Calculations on β-GaLiO2 with DFT-HSE06 yield a calculated direct band gap of 5.044 eV. As measured, GaLiO2 (Pna21) has a band gap of 5.2 eV.